[r²SCAN + one-dimensional multiphonon theory with HSE06 coupling] corundum (aluminium oxide), Si(Al)-H(i) associate, net spin 1 μB at charge +1 and 0 μB at charge 0, in a metastable form at charge 0 (remark: one charge is never the lowest (negative U); other routes probably dominate; such values missed their lab check badly, and real capture can be far faster): direct MPE electron capture cross section at room temperature (initial charge +1) = 2.6e-14 cm²
[HSE06 + one-dimensional multiphonon theory] wurtzite gallium(III) nitride (P6_3mc), As(N)-As(N) associate, net spin 0 μB at charge +2 and 1 μB at charge +1 (remark: depends on where the coupling is taken; such values missed their lab check badly, and real capture can be far faster): direct multiphonon hole capture cross-section at room temperature, charge state +1 = 8.5e-17 cm², direct multiphonon hole capture cross-section at 150 K, charge state +1 = 1.3e-17 cm², direct multiphonon hole capture cross-section at 450 K, charge state +1 = 2.1e-16 cm², Cp (300 K, direct multiphonon capture, defect charge q = +1 before capture) = 8.6e-10 cm³/s, Ea of the hole-capture cross-section σp(T) around 300 K (initial charge state q = +1) = 0.06 eV
[DD-r²SCAN + one-dimensional multiphonon theory with HSE06 coupling] beta-gallia, point defect Rh(Ga), on the Ga site with 6 O neighbours at a mean 2.00 Å, net spin 2 μB at charge +2 and 1 μB at charge +1 (remark: the host also self-traps holes; the repulsion is overstated; such values missed their lab check badly, and real capture can be far faster): direct multiphonon hole capture cross-section at room temperature, charge state +1 = 4e-21 cm²
[r²SCAN + one-dimensional multiphonon theory with HSE06 coupling] cubic scandium(III) oxide, point defect V(Sc), on the Sc site with 6 O neighbours at a mean 2.12 Å, net spin 1 μB at charge -2 and 0 μB at charge -3 (remark: one charge is never the lowest (negative U); from an extrapolated curve; other routes probably dominate; such values missed their lab check badly, and real capture can be far faster): direct multiphonon hole capture cross-section at room temperature, charge state -3 = 4.5e-15 cm²
[r²SCAN + one-dimensional multiphonon theory with HSE06 coupling] MgO (Fm-3m), Rh on Mg's site, net spin 0 μB at charge +1 and 1 μB at charge 0 (remark: other routes probably dominate; such values missed their lab check badly, and real capture can be far faster): direct multiphonon hole capture cross-section at room temperature, charge state 0 = 2.5e-24 cm²
[HISS + one-dimensional multiphonon theory with HSE06 coupling] diamond cubic elemental silicon, Zn(Si)-O(i) associate, net spin 0 μB at charge 0 and 1 μB at charge -1, in a metastable form at charge 0 (remark: from an extrapolated curve; such values missed their lab check badly, and real capture can be far faster): direct MPE electron capture cross section at room temperature (initial charge 0) = 1.1e-14 cm²
[r²SCAN + one-dimensional multiphonon theory with HSE06 coupling] 4H-carborundum (P6_3mc), Mg(Si)-Si(C) associate, on the quasi-cubic site of C and the quasi-cubic site of Si, net spin 1 μB at charge +3 and 2 μB at charge +2 (remark: it has rearranged away from the named sites; one charge is never the lowest (negative U); one vibration describes it poorly; from an extrapolated curve; the repulsion is overstated; depends on where the coupling is taken; such values missed their lab check badly, and real capture can be far faster): direct multiphonon hole capture cross-section at room temperature, charge state +2 = 3.1e-21 cm²
[HISS + one-dimensional multiphonon theory with HSE06 coupling] zinc-blende GaAs (F-43m), Ta on Ga's site, net spin 1 μB at charge +1 and 2 μB at charge 0 (remark: other routes probably dominate; such values missed their lab check badly, and real capture can be far faster): direct multiphonon hole capture cross-section at room temperature, charge state 0 = 2.9e-24 cm²
[HSE06 + one-dimensional multiphonon theory] monoclinic ZrO2 (P21/c), interstitial Zr, net spin 0 μB at charge 0 and 1 μB at charge -1, in a metastable form at charge 0 (remark: the carrier changes its orbital on the way; one vibration describes it poorly; from an extrapolated curve; such values missed their lab check badly, and real capture can be far faster): direct MPE electron capture cross section at room temperature (initial charge 0) = 4.9e-16 cm², direct MPE electron capture cross section at 150 K (initial charge 0) = 2.7e-17 cm², direct MPE electron capture cross section at 450 K (initial charge 0) = 1.3e-15 cm², direct multiphonon electron capture coefficient at room temperature for the defect in charge state 0 = 3.3e-09 cm³/s, activation energy of the electron capture cross-section near 300 K, charge state 0 = 0.08 eV
[DD-r²SCAN + one-dimensional multiphonon theory with HSE06 coupling] InGaZnO4 (P2/m), Zn on Ga's site next to a vacancy of Ga, with its cations ordered, net spin 3 μB at charge +1 and 2 μB at charge 0, in a metastable form at charge +1 (remark: the same atoms are lower as another defect; from an extrapolated curve; other routes probably dominate; depends on where the coupling is taken; such values missed their lab check badly, and real capture can be far faster): direct MPE electron capture cross section at room temperature (initial charge +1) = 2.8e-22 cm²
[HISS + one-dimensional multiphonon theory with HSE06 coupling] tetragonal SrTiO3 (I4/mcm), Rh on Ti's site, net spin 2 μB at charge +1 and 1 μB at charge 0 (remark: depends on the cell's size; may include a distortion of the host itself; from an extrapolated curve; near or past the s-wave limit, so it only shows fast capture; such values missed their lab check badly, and real capture can be far faster): direct multiphonon hole capture cross-section at room temperature, charge state 0 = 1.9e-14 cm²
[HISS + one-dimensional multiphonon theory with HSE06 coupling] 2H-aluminium nitride, point defect Sr(Al), net spin 1 μB at charge 0 and 0 μB at charge -1 (remark: from an extrapolated curve; depends on where the coupling is taken; such values missed their lab check badly, and real capture can be far faster): direct multiphonon hole capture cross-section at room temperature, charge state -1 = 2.2e-15 cm²
[r²SCAN + one-dimensional multiphonon theory with HSE06 coupling] alpha-quartz GeO2 (P3121), vacancy of O, net spin 1 μB at charge +1 and 0 μB at charge 0, in a metastable form at charge 0 (remark: one charge is never the lowest (negative U); near or past the s-wave limit, so it only shows fast capture; such values missed their lab check badly, and real capture can be far faster): direct MPE electron capture cross section at room temperature (initial charge +1) = 1e-12 cm²
[DD-r²SCAN + one-dimensional multiphonon theory with HSE06 coupling] zincblende zinc(II) selenide, point defect V(Se), net spin 1 μB at charge +1 and 0 μB at charge 0 (remark: one charge is never the lowest (negative U); one vibration describes it poorly; from an extrapolated curve; other routes probably dominate; such values missed their lab check badly, and real capture can be far faster): direct multiphonon hole capture cross-section at room temperature, charge state 0 = 3.1e-15 cm²
[HSE06 + one-dimensional multiphonon theory] hafnium zirconate (HfZrO4) (Pc), point defect Sc(Hf), net spin 2 μB at charge +1 and 1 μB at charge 0 (remark: the same atoms are lower as another defect; the host also self-traps holes; from an extrapolated curve; such values missed their lab check badly, and real capture can be far faster): direct multiphonon hole capture cross-section at room temperature, charge state 0 = 1.6e-15 cm², direct multiphonon hole capture cross-section at 150 K, charge state 0 = 1e-15 cm², direct multiphonon hole capture cross-section at 450 K, charge state 0 = 2.2e-15 cm², Cp (300 K, direct multiphonon capture, defect charge q = 0 before capture) = 1.2e-08 cm³/s, Ea of the hole-capture cross-section σp(T) around 300 K (initial charge state q = 0) = 0.02 eV
[r²SCAN + one-dimensional multiphonon theory with HSE06 coupling] low quartz (silicon dioxide), Ge(Si)-V(O) associate, net spin 1 μB at charge +1 and 0 μB at charge 0, in a metastable form at charge +1 (remark: one charge is never the lowest (negative U); from an extrapolated curve; such values missed their lab check badly, and real capture can be far faster): direct multiphonon hole capture cross-section at room temperature, charge state 0 = 5.1e-19 cm²
[r²SCAN + one-dimensional multiphonon theory with HSE06 coupling] bixbyite indium sesquioxide, point defect As(O), net spin 1 μB at charge +2 and 0 μB at charge +1 (remark: it has rearranged away from the named sites; one charge is never the lowest (negative U); the host also self-traps holes; the repulsion is overstated; such values missed their lab check badly, and real capture can be far faster): direct multiphonon hole capture cross-section at room temperature, charge state +1 = 5.7e-22 cm²
[HISS + one-dimensional multiphonon theory with HSE06 coupling] beta-Si3N4 (P63/m), P on Si's site next to P on Si's site, net spin 0 μB at charge 0 and 1 μB at charge -1 (remark: it has rearranged away from the named sites; one charge is never the lowest (negative U); from an extrapolated curve; such values missed their lab check badly, and real capture can be far faster): direct MPE electron capture cross section at room temperature (initial charge 0) = 2.9e-16 cm²
[r²SCAN + one-dimensional multiphonon theory with HSE06 coupling] hafnium orthosilicate (HfSiO4) (I4_1/amd), point defect Cu(Hf), net spin 3 μB at charge 0 and 2 μB at charge -1 (remark: the same atoms are lower as another defect; the spin is unsure; from an extrapolated curve; near or past the s-wave limit, so it only shows fast capture; such values missed their lab check badly, and real capture can be far faster): direct multiphonon hole capture cross-section at room temperature, charge state -1 = 3e-14 cm²
[HSE06 + one-dimensional multiphonon theory] anatase TiO2 (I41/amd), Zn on Ti's site, net spin 1 μB at charge -1 and 0 μB at charge -2 (remark: one charge is never the lowest (negative U); other routes probably dominate; such values missed their lab check badly, and real capture can be far faster): direct MPE electron capture cross section at room temperature (initial charge -1) = 2.3e-21 cm², direct MPE electron capture cross section at 150 K (initial charge -1) = 5.5e-22 cm², direct MPE electron capture cross section at 450 K (initial charge -1) = 7.1e-21 cm², direct multiphonon electron capture coefficient at room temperature for the defect in charge state -1 = 2.9e-14 cm³/s, activation energy of the electron capture cross-section near 300 K, charge state -1 = 0.07 eV
[HSE06 + one-dimensional multiphonon theory] monoclinic hafnium dioxide (P2_1/c), W(Hf)-V(O) associate, on the O site with 4 Hf neighbours at a mean 2.20 Å, net spin 2 μB at charge 0 and 3 μB at charge -1, in a metastable form at charge -1 (remark: from an extrapolated curve; such values missed their lab check badly, and real capture can be far faster): direct MPE electron capture cross section at room temperature (initial charge 0) = 7.5e-15 cm², direct MPE electron capture cross section at 150 K (initial charge 0) = 1e-14 cm², direct MPE electron capture cross section at 450 K (initial charge 0) = 6.2e-15 cm², direct multiphonon electron capture coefficient at room temperature for the defect in charge state 0 = 7e-08 cm³/s, activation energy of the electron capture cross-section near 300 K, charge state 0 = -0.01 eV
[HSE06 + one-dimensional multiphonon theory] hexagonal La2O3 (P-3m1), Ni on La's site, net spin 2 μB at charge -1 and 1 μB at charge -2, in a metastable form at charge -1 (remark: it has rearranged away from the named sites; such values missed their lab check badly, and real capture can be far faster): direct MPE electron capture cross section at room temperature (initial charge -1) = 1.9e-18 cm², direct MPE electron capture cross section at 150 K (initial charge -1) = 2.2e-19 cm², direct MPE electron capture cross section at 450 K (initial charge -1) = 6.5e-18 cm², direct multiphonon electron capture coefficient at room temperature for the defect in charge state -1 = 2.2e-11 cm³/s, activation energy of the electron capture cross-section near 300 K, charge state -1 = 0.08 eV
[HSE06 + one-dimensional multiphonon theory] cubic yttrium(III) oxide, point defect Sb(Y), on the Y site with 6 O neighbours at a mean 2.28 Å, net spin 1 μB at charge +1 and 0 μB at charge 0 (remark: one charge is never the lowest (negative U); other routes probably dominate; such values missed their lab check badly, and real capture can be far faster): direct MPE electron capture cross section at room temperature (initial charge +1) = 4e-18 cm², direct MPE electron capture cross section at 150 K (initial charge +1) = 6.8e-19 cm², direct MPE electron capture cross section at 450 K (initial charge +1) = 2.7e-17 cm², direct multiphonon electron capture coefficient at room temperature for the defect in charge state +1 = 6.5e-11 cm³/s, activation energy of the electron capture cross-section near 300 K, charge state +1 = 0.11 eV
[r²SCAN + one-dimensional multiphonon theory with HSE06 coupling] rutile SnO₂ (P4₂/mnm), rhenium dopant on a tin site, net spin 1 μB at charge +2 and 2 μB at charge +1 (remark: depends on where the coupling is taken; such values missed their lab check badly, and real capture can be far faster): direct multiphonon hole capture cross-section at room temperature, charge state +1 = 3.5e-19 cm²
[DD-r²SCAN + one-dimensional multiphonon theory with HSE06 coupling] zincblende indium(III) phosphide (F-43m), point defect Ti(In), net spin 0 μB at charge +1 and 1 μB at charge 0 (remark: depends on where the coupling is taken; such values missed their lab check badly, and real capture can be far faster): direct multiphonon hole capture cross-section at room temperature, charge state 0 = 1.6e-23 cm²